When triclinic Na2BiS2 (space group P-1) is calculated with r²SCAN+rVV10, the theoretical VBM–CBM gap is 1.37 eV.